Simulation summary

a-SiO2 with an OH site density of 4.1 sites/nm², reaction O-H* + Mo(NMe2)4 → O-Mo(NMe2)3* + HNMe2 (Mo(NMe2)4 = tetrakis(dimethylamido)molybdenum) at a full inhibitor layer of (dimethylamino)trimethylsilane (bound by SiMe3(NMe2) + H* → SiC3H9* + C2H7N; 2.8 per nm²), less one molecule per cell,, simulation cell cross-section 1.45 nm² by r2SCAN+rVV10 (remark: not checked against measurements; from a constrained structure, not a true saddle; its electronic state is in doubt; one patch of a glass that a learned potential made; the slab has a lower form) -> transition-state energy (relative to the separated reactants) 0.25 eV, activation barrier (from the adsorbed state) 0.95 eV
a-TiO2 with an OH site density of 4.1 sites/nm², reaction O-[C6H11]* + Ru(EtCp)2 → O-Ru(EtCp)* + [C6H11]EtCp (Ru(EtCp)2 = bis(ethylcyclopentadienyl)ruthenium) at a full inhibitor layer of 3-hexyne (bound by hexyne + H* → C6H11*; 2.7 per nm²), less one molecule per cell,, simulation cell cross-section 1.46 nm² by r2SCAN+rVV10 (remark: not checked against measurements; an unconfirmed saddle; one patch of a glass that a learned potential made) -> transition-state energy (relative to the separated reactants) 1.22 eV, activation barrier (from the adsorbed state) 2.31 eV
bare Ru(0001) slab, reaction Hf(NMe2)4 → C8H23HfN4* + H* (by C-H scission; Hf(NMe2)4 = tetrakis(dimethylamido)hafnium) at a full inhibitor layer of C6H6 (bound by C6H6 → C6H6*; 2.5 per nm²), less one molecule per cell,, simulation cell cross-section 1.57 nm² by r2SCAN+rVV10 (remark: not checked against measurements; an unconfirmed saddle; the inhibitors move aside, over an unknown barrier) -> transition-state energy (relative to the separated reactants) -0.36 eV, activation barrier (from the adsorbed state) 0.73 eV, shift of the transition-state energy by the inhibitor (inhibited less uninhibited surface, each at its best site) 3.21 eV
β-Si3N4(0001) with surface group densities of 6.0 nm⁻² (OH) and 6.0 nm⁻² (NH), reaction O-H* + Ru(tmm)(CO)3 → O-Ru(CO)3(tmm·H)* (Ru(tmm)(CO)3 = tricarbonyl(trimethylenemethane)ruthenium) at a full inhibitor layer of bis(dimethylamino)dimethylsilane (bound by SiMe2(NMe2)2 + H* → SiC4H12N* + C2H7N; 2.0 per nm²), simulation cell cross-section 1.50 nm² by optB88-vdW//r2SCAN+rVV10 (remark: not checked against measurements; a structure isn't fully relaxed; from a constrained structure, not a true saddle; the slab has a lower form) -> transition-state energy (relative to the separated reactants) 3.54 eV, activation barrier (from the adsorbed state) 4.11 eV, shift of the transition-state energy by the inhibitor (inhibited less uninhibited surface, each at its best site) 2.86 eV
bare W(110) slab, reaction [C5H4N]* + HfI4 → I* + [C5H4N]HfI3* at a full inhibitor layer of pyridine (bound by pyridine → C5H4N* + ½ H2; 4.7 per nm²), simulation cell cross-section 1.48 nm² by optB88-vdW//r2SCAN+rVV10 (remark: not checked against measurements; from a constrained structure, not a true saddle) -> transition-state energy (relative to the separated reactants) 1.15 eV, activation barrier (from the adsorbed state) 1.76 eV
bare Mo(110), reaction Mo(cht)(CO)3 → Mo(cht)(CO)3* (between the inhibitors; Mo(cht)(CO)3 = tricarbonyl(cycloheptatriene)molybdenum) at a full inhibitor layer of (dimethylamino)trimethylsilane (bound by SiMe3(NMe2) → SiC5H14N* + ½ H2; 2.0 per nm²), 1.54 nm² cell by rev-vdW-DF2//r2SCAN+rVV10 (remark: not checked against measurements; the inhibitors move aside, over an unknown barrier; the top may be a constrained point on the way into the layer) -> transition-state energy (relative to the separated reactants) 0.11 eV, activation barrier (from the adsorbed state) 0.61 eV
Si-rich hydrogenated amorphous silicon nitride (a-SiN:H, 13 at.% H, Si52N56H16 supercell), reaction Si-N + H2 → Si-H + H-N of one molecule with one Si-N bond, single typical site: bond length 1.71 Å, Si under attack with 4 N neighbors, departing N with 3 Si neighbors and angles to the bond of 105° and 117° by r2SCAN+rVV10 (remark: barely checked against measurements; the glass is a bond-switching model; other bonds change too; probably about 0.2 eV too low, to judge by coupled cluster on molecules; the attacked bond doesn't fully break) -> transition-state energy (relative to the free gas and the empty glass) 2.29 eV, activation barrier (from the molecule's lowest state beside the bond) 2.36 eV
m-ZrO2(-111) hydroxylated with 4.5 bridging OH nm⁻², reaction O-H* + Zr(NMe2)4 → O-Zr(NMe2)3* + HNMe2 (Zr(NMe2)4 = tetrakis(dimethylamido)zirconium) at a full inhibitor layer of bis(dimethylamino)dimethylsilane (bound by SiMe2(NMe2)2 + H* → SiC4H12N* + C2H7N; 2.3 per nm²), less one molecule per cell,, simulation cell cross-section 1.33 nm² by HSE06-D3(BJ)//r2SCAN+rVV10 (remark: not checked against measurements) -> transition-state energy (relative to the separated reactants) -1.73 eV, activation barrier (from the adsorbed state) 0.46 eV, shift of the transition-state energy by the inhibitor (inhibited less uninhibited surface, each at its best site) 1.07 eV, reaction energy (from the separated reactants to the adsorbed products) -2.35 eV, reaction energy (from the separated reactants to the separated products) -2.83 eV
a-SiOCN (11 at.% H, Si40O40N18C10H14 supercell), reaction Si-O + NH3 → Si-NH2 + H-O of one molecule with one Si-O bond, single reaction site chosen for low ETS and low E_product, 1.65 Å bond, first shell of attacked Si: 2 O and 2 N, of leaving O: 2 Si, θ(Si–O–Si) = 134° by PBE0-D3(BJ) on r2SCAN+rVV10 geometries (remark: barely checked against measurements; the glass is a bond-switching model; probably about 0.2 eV too low, to judge by coupled cluster on molecules) -> transition-state energy (relative to the free gas and the empty glass) 0.33 eV, activation barrier (from the molecule's lowest state beside the bond) 0.98 eV
a-Al2O3 with an OH site density of 7.2 sites/nm², reaction [C5H7O2]* + Hf(NMe2)4 → NMe2* + [C5H7O2]Hf(NMe2)3* (Hf(NMe2)4 = tetrakis(dimethylamido)hafnium) at a full inhibitor layer of acetylacetone (enol) (bound by Hacac + OH* → C5H7O2* + H2O; 3.6 per nm²), less one molecule per cell,, simulation cell cross-section 1.11 nm² by ωB97M-V//r2SCAN+rVV10 (remark: not checked against measurements; an unconfirmed saddle; one patch of a glass that a learned potential made; the slab has a lower form) -> transition-state energy (relative to the separated reactants) 1.29 eV, activation barrier (from the adsorbed state) 2.26 eV
a-HfO2 with an OH site density of 6.7 sites/nm², reaction O-[C4H12NSi]* + Hf(MeCp)2Me(OMe) → O-Hf(MeCp)2(OMe)* + [C4H12NSi]Me (Hf(MeCp)2Me(OMe) = methoxo(methyl)bis(methylcyclopentadienyl)hafnium) at a full inhibitor layer of bis(dimethylamino)dimethylsilane (bound by SiMe2(NMe2)2 + H* → SiC4H12N* + C2H7N; 1.7 per nm²), less one molecule per cell,, simulation cell cross-section 1.19 nm² by r2SCAN+rVV10 (remark: not checked against measurements; an unconfirmed saddle; one patch of a glass that a learned potential made; other bonds change too) -> transition-state energy (relative to the separated reactants) 1.58 eV, activation barrier (from the adsorbed state) 2.97 eV
bare Cu(111) slab, reaction Ru(EtCp)2 → Ru(EtCp)* + EtCp* (Ru(EtCp)2 = bis(ethylcyclopentadienyl)ruthenium) at a full inhibitor layer of aniline (bound by aniline → C6H6N* + ½ H2; 5.4 per nm²), less one molecule per cell,, simulation cell cross-section 1.48 nm² by rev-vdW-DF2//r2SCAN+rVV10 (remark: not checked against measurements; a surface atom is drawn up, over an unknown barrier; the top may be a constrained point on the way into the layer) -> transition-state energy (relative to the separated reactants) 4.93 eV, shift of the transition-state energy by the inhibitor (inhibited less uninhibited surface, each at its best site) 4.83 eV
bare C54-TiSi2(001), reaction MoO2Cl2 → MoO2Cl* + Cl* at a full inhibitor layer of acetylacetone (enol) (bound by Hacac → C5H7O2* + H*; 2.6 per nm²), 1.57 nm² cell by rev-vdW-DF2//r2SCAN+rVV10 (remark: not checked against measurements; from a constrained structure, not a true saddle; the inhibitors move aside, over an unknown barrier; the slab has a lower form; the top may be a constrained point on the way into the layer) -> transition-state energy (relative to the separated reactants) -0.64 eV
Cu2O(100) with 5.6 bridging OH per nm² (a model of copper's native oxide), reaction Ru(tmm)(CO)3 → Ru(tmm)(CO)2* + CO (Ru(tmm)(CO)3 = tricarbonyl(trimethylenemethane)ruthenium) at a full inhibitor layer of 3-hexyne (bound by hexyne + H* → C6H11*; 2.8 per nm²), less one molecule per cell,, 1.43 nm² cell by rev-vdW-DF2//r2SCAN+rVV10 (remark: not checked against measurements) -> transition-state energy (relative to the separated reactants) 1.31 eV, activation barrier (from the adsorbed state) 1.98 eV, shift of the transition-state energy by the inhibitor (inhibited less uninhibited surface, each at its best site) 0.39 eV, reaction energy (from the separated reactants to the adsorbed products) 0.97 eV, reaction energy (from the separated reactants to the separated products) 1.46 eV
amorphous phase of Si2N2O, reaction Si-N + NH3 → Si-NH2 + H-N of one molecule with one Si-N bond, single typical site: bond length 1.72 Å, Si under attack with 4 N neighbors, departing N with 3 Si neighbors and angles to the bond of 118° and 128° by rev-vdW-DF2 on r2SCAN+rVV10 geometries (remark: barely checked against measurements; a learned potential made the glass; probably about 0.2 eV too low, to judge by coupled cluster on molecules; the attacked bond doesn't fully break) -> transition-state energy (relative to the free gas and the empty glass) 2.71 eV, activation barrier (from the molecule's lowest state beside the bond) 1.91 eV
a-Ta2O5 with an OH site density of 4.7 sites/nm², reaction O-H* + MoCl5 → O-MoCl4* + HCl at a full inhibitor layer of acetylacetone (enol) (bound by Hacac + OH* → C5H7O2* + H2O; 3.1 per nm²), less one molecule per cell,, simulation cell cross-section 1.27 nm² by optB88-vdW//r2SCAN+rVV10 (remark: not checked against measurements; one patch of a glass that a learned potential made; the slab has a lower form) -> transition-state energy (relative to the separated reactants) -0.89 eV, activation barrier (from the adsorbed state) 0.65 eV, shift of the transition-state energy by the inhibitor (inhibited less uninhibited surface, each at its best site) 1.21 eV, reaction energy (from the separated reactants to the adsorbed products) -1.83 eV, reaction energy (from the separated reactants to the separated products) -1.42 eV